Simulation summary

[DD-PBE0 on HSE06 geometries] wurtzite GaN, Ru at the Ga position (RuGa), charge -1, spin 2, about Cs symmetry, nucleus: Ga with 4 N at 1.91 to 1.96 Å, 3.22 Å from the atom with the most spin, mean of 4 alike (remark: the ground state is unsure; the isotropic part lacks core polarization): isotropic ⁶⁹Ga hyperfine coupling a = 13.8 MHz, axial ⁶⁹Ga hyperfine coupling b (A∥ = a + 2b) = 0.91 MHz
[DD-PBE0 on HSE06 geometries] β-Ga2O3 [No. 12], F at the O position next to Li at the Ga position (FO–LiGa), charge +1, spin 1, on the Ga site with 4 O at a mean 1.84 Å and the O site with 3 Ga at a mean 1.91 Å, about Cs symmetry, nucleus: Ga with 6 O at 1.93 to 2.07 Å, 2.01 Å from the atom with the most spin, mean of 2 alike (remark: the isotropic part lacks core polarization): isotropic ⁶⁹Ga hyperfine coupling a = -28.3 MHz, axial ⁶⁹Ga hyperfine coupling b (A∥ = a + 2b) = -0.28 MHz
[PBEsol on HSE06 geometries] 3C-GaP, Si at the Ga position next to Te at the P position (SiGa–TeP), charge +1, spin 1/2, about C3v symmetry, nucleus: Ga with 4 P at 2.35 to 2.39 Å, 3.93 Å from the atom with the most spin, mean of 6 alike (remark: this charge is never the stable one; the isotropic part lacks core polarization): isotropic ⁶⁹Ga hyperfine coupling a = 50.9 MHz, axial ⁶⁹Ga hyperfine coupling b (A∥ = a + 2b) = 3.90 MHz
[PBEsol on HSE06 geometries] zinc-blende GaAs [F-43m], Se on As's site next to a vacancy of Ga, charge -1, spin 1/2, about Cs symmetry, nucleus: Ga with 4 As at 2.46 to 2.50 Å, 2.47 Å from the atom with the most spin, mean of 2 alike (remark: probably depends on the cell's size; the isotropic part lacks core polarization): isotropic ⁶⁹Ga hyperfine coupling a = 33.8 MHz, axial ⁶⁹Ga hyperfine coupling b (A∥ = a + 2b) = 8.04 MHz